Formula  Symmetry  System  Theory  Calculated band gap [eV]
CaSn2S3  P-3m1  on the lattice of CaSn2Se3  DD-RSH-CAM  1.16